Simulation summary

4H-silicon carbide, silicon monovacancy adjacent to an arsenic atom occupying a silicon lattice site, 4H polytype, charge -1, spin 1, on the quasi-cubic site of Si and the quasi-cubic site of Si, about C1 symmetry, nucleus: C with 3 Si at 1.83 to 1.85 Å, 3.4 Å from the atom with the most spin; DFT-HSE06; principal ¹³C hyperfine value (smallest in size): 33.9 MHz; principal ¹³C hyperfine value (middle in size): 34.8 MHz; principal ¹³C hyperfine value (largest in size): 120 MHz; core-polarization part of the isotropic ¹³C hyperfine coupling: -32.7 MHz